First-principles data

rVV10 gives monoclinic FeP₂S₆V [C2] (under biaxial strain of -1% in the (001) plane) a total magnetic moment per atom of 0.10 Bohr magnetons per atom. PBE predicts that rhombohedral bismuth antimonide [R3m] has a lattice constant a of 4.487 angstrom, a unit-cell parameter c of 11.84 angstrom, a density ρ of 7.980 g/cc, a mean NN distance of 3.031 angstrom and a shortest Bi–X distance (X any atom) of 3.031 angstrom. Measurements on BiSb (R-3m) find a density of 8.392 g/cm³ (284.15 K, specific gravity of Bi-Sb alloy).